DFT results

| compound | space group | case | method | result |
|---|---|---|---|---|
| tetragonal Ag2HgO4 | I41/a, #88 | - | DFT-r2SCAN | heat of formation -0.17 eV atom⁻¹ |
| trigonal Sn3Ge2S10 | P-3m1, #164 | under biaxial strain of -0.8% in the (0001) plane | r²SCAN+rVV10 | E_strain 1.540 meV atom⁻¹; avg. in-plane stress (+ = tension) -1.443 GPa |